First-principles data

[r2SCAN+U, scaled to measurement] ZrCaCsF7 (space group Cmcm), ion: Mn2+: r2SCAN+U-derived photon energy of Mn(II) emission = 2.29 eV
[r2SCAN+U, scaled to measurement] orthorhombic CsCaI3 (space group Pnma), ion: Mn2+: r2SCAN+U-derived photon energy of Mn(II) emission = 2.19 eV
[r2SCAN+U, scaled to measurement] Cd3Zn3B4O12 (space group R3): r2SCAN+U-derived photon energy of Mn(II) emission = 1.84 eV
[r2SCAN+U, scaled to measurement] MgCaLi2F6 (space group Iba2): r2SCAN+U-derived photon energy of Mn(II) emission = 2.26 eV